Calculated properties

[r²SCAN ΔSCF on r²SCAN+rVV10 geometries] Mo(110) slab with a p(2×1) array of O adatoms in threefold-coordinated hollows (½ monolayer), surface Mo atom (bonded to O and 10 Mo, and to N of the adsorbate; 1.1 Å below the adsorbate-free surface's top heavy atom; one of 2 alike) beside reacted HfCp(NMe2)3 (split into C9H17HfN2 (on Mo and O) and C2H6N (on Mo)), coverage 0.89 per nm² (remark: its lab check passed, but had no case like this; other products may be lower): EB(Mo 3d5/2) (EF = 0, calibrated to one experimental line) = 228.19 eV, ΔEB(Mo 3d5/2) relative to the substrate line = 0.30 eV, ΔBE_initial(Mo 3d5/2) vs. substrate peak = 0.38 eV, final-state term of ΔEB(Mo 3d5/2) relative to the substrate peak = -0.08 eV